Calculated properties

Formula & Space group & Method & Result \\
\hline
Ca4Ce3NpN8 & R-3m & r²SCAN & sizes of spin moments (with spin-orbit coupling, Np) 2.31 μB \\
CsPb2PuO6 & #146 & r2SCAN+U & sizes of spin moments (with spin-orbit coupling, Pu) 1.18 μB \\
LiPbPuBr6 & #163 & r2SCAN+U & sizes of spin moments (with spin-orbit coupling, Pu) 4.65 μB; net spin moment (with spin-orbit coupling) 4.86 μB per formula unit \\
VAuGa & #129 & r²SCAN & sizes of spin moments (with spin-orbit coupling, V) 1.38 μB \\
MgPtIrO6 & P-31c & r²SCAN & sizes of spin moments (with spin-orbit coupling, Ir) 0.91 μB; sizes of spin moments (with spin-orbit coupling, O) 0.16 μB \\
CeCm3N4 & #65 & r²SCAN & sizes of spin moments (with spin-orbit coupling, Ce) 0.43 μB; sizes of spin moments (with spin-orbit coupling, Cm) 6.29 μB \\
Rb2LaPaSe4 & P2/m & r2SCAN+rVV10 & sizes of spin moments (with spin-orbit coupling, Pa) 1.26 μB \\
Li2CdPuCl8 & #10 & r2SCAN+U & sizes of spin moments (with spin-orbit coupling, Pu) 3.67 μB; net spin moment (with spin-orbit coupling) 3.85 μB per formula unit \\
HgNiO2 & #166 & r2SCAN+U & sizes of spin moments (with spin-orbit coupling, Ni) 1.69 μB \\
InVSbF6 & #143 & r2SCAN+U+rVV10 & sizes of spin moments (with spin-orbit coupling, V) 2.22 μB; net spin moment (with spin-orbit coupling) 3.00 μB per formula unit \\
Mn2Hg5 & #127 & r²SCAN & sizes of spin moments (with spin-orbit coupling, Mn) 4.28 μB \\
Tl4CrBr7 & #12 & r2SCAN+U+rVV10 & sizes of spin moments (with spin-orbit coupling, Cr) 3.05 μB; net spin moment (with spin-orbit coupling) 3.07 μB per formula unit \\
TlAgUS3 & #63 & r2SCAN+rVV10 & sizes of spin moments (with spin-orbit coupling, U) 1.80 μB; net spin moment (with spin-orbit coupling) 1.87 μB per formula unit \\
V2IrPd & P4/mmm & r²SCAN & sizes of spin moments (with spin-orbit coupling, V) 0.86 μB \\
WMoCr & #107 & r²SCAN & sizes of spin moments (with spin-orbit coupling, W) 0.23 μB; sizes of spin moments (with spin-orbit coupling, Mo) 0.28 μB; sizes of spin moments (with spin-orbit coupling, Cr) 0.63 μB \\
TlCoCrSe3 & #11 & r²SCAN & sizes of spin moments (with spin-orbit coupling, Co) 2.14 μB; sizes of spin moments (with spin-orbit coupling, Cr) 2.93 μB \\
UCoB4 & #55 & r²SCAN & sizes of spin moments (with spin-orbit coupling, U) 1.31 μB; sizes of spin moments (with spin-orbit coupling, Co) 1.31 μB \\
Tl2NpBr2Cl4 & #12 & r2SCAN+U & sizes of spin moments (with spin-orbit coupling, Np) 2.74 μB; net spin moment (with spin-orbit coupling) 2.88 μB per formula unit \\
HgPdF5 & #15 & r²SCAN & sizes of spin moments (with spin-orbit coupling, Pd) 0.47 μB \\
EuPt4Ag & #216 & r²SCAN & sizes of spin moments (with spin-orbit coupling, Eu) 6.59 μB; net spin moment (with spin-orbit coupling) 6.78 μB per formula unit \\
Tl2PbMnCl8 & #10 & r2SCAN+U+rVV10 & sizes of spin moments (with spin-orbit coupling, Tl) 0.18 μB; sizes of spin moments (with spin-orbit coupling, Mn) 4.38 μB \\
FeNi2Pt & I4/mmm & r²SCAN & sizes of spin moments (with spin-orbit coupling, Fe) 3.26 μB; sizes of spin moments (with spin-orbit coupling, Ni) 0.83 μB; sizes of spin moments (with spin-orbit coupling, Pt) 0.37 μB; net spin moment (with spin-orbit coupling) 5.03 μB per formula unit \\
Na2PbPuCl8 & #10 & r2SCAN+rVV10 & sizes of spin moments (with spin-orbit coupling, Pu) 3.68 μB; net spin moment (with spin-orbit coupling) 3.84 μB per formula unit \\
MnIrZn2 & P4/mmm & r²SCAN & sizes of spin moments (with spin-orbit coupling, Mn) 3.78 μB \\